Computed values

[GGA-PBE] PbSiGe₂ in P1 (remark: doubtful: it relaxed to a cell whose proportions differ from the given one's by over 8%): density of states within about 0.4 eV of the Fermi energy = 0.137 states/eV per atom
[BLYP] Sr2HfZrS5O in Cm: reciprocal of the direction-averaged inverse hole effective mass = 0.396 mₑ
[PBE+U] CdNiCl₄ in C2/m, isolated sheet, 2-layer-thick film: max. atomic spin moment ms = 1.708 Bohr magnetons
[PET-OMat-S (machine-learned potential)] MoWTe4, sheet: maximum zone-centre vibrational frequency of the computational cell = 281.3 cm-1
[GGA-PBEsol] RhCo₃ in P6̄m2: average volume per atom = 11.4 Å³ per atom
[vdW-DF-cx] Be₃ZnS₂Te₂(112̄0) slab in R3m, film thickness 5.8 Å: valence band maximum below the vacuum level = 5.67 eV
[GGA-PBE] L12 Pt3Mn in Pm-3m, (111) surface, 9.1 Å film: density of states within about 0.2 eV of the Fermi energy = 1.014 states/eV per atom, spin polarisation in the vicinity of the Fermi level = 0.39 %, max. atomic spin moment ms = 3.973 Bohr magnetons
[HSE06@PBE] GaAs, (110) film, about 8 Å thick, with Sb for the outermost As: valence band maximum below the vacuum level = 4.72 eV